Calculated properties

4H-SiC (#186), Ir-for-C substitution (Ir_C), 4H polytype, quasi-cubic (k) C site, charge -1, Ir relaxed off the site by r2SCAN => displacement of Ir from the lattice site 0.55 Å